First-principles data

a threefold-coordinated Ge site (two Ge neighbors, one O neighbor) with Br added to its dangling bond near the GeO2/Ge(001) boundary (0.8 angstroms inside the germanium from interface 1) was studied in HISS (remark: one site in one model; shallow levels aren't counted; a lower structure may be missing), where its defect charge stable across the Ge bandgap equals 0.00 e.